Computed values

Calculations on a surface Co atom (bonded to 7 Si, and to Al of the adsorbate; 0.6 Å below the adsorbate-free surface's top heavy atom) beside intact adsorbed AlCl3 on uncovered (111) face of CoSi₂ with a terminal silicon–cobalt–silicon trilayer (surface coverage 0.91 nm⁻²) with RPBE ΔSCF on r²SCAN+rVV10 geometries (remark: its lab check passed, but had no case like this) yield a ΔBE(Co 2p3/2) vs. the substrate peak of 0.17 eV.
With PBEsol ΔSCF on r²SCAN+rVV10 geometries, we obtain for a surface Co atom (bonded to 9 Co, and to 2 C and Mo of the adsorbate; 0.2 Å above the adsorbate-free surface's top heavy atom) beside intact adsorbed Mo(CO)6 on bare Co(0001) (coverage 1.19 per nm²) (remark: its lab check passed, but had no case like this; at best metastable, as a reacted form is lower; about the mean of a spin-split line) a ΔBE(Co 2p3/2) vs. the substrate peak of -0.09 eV.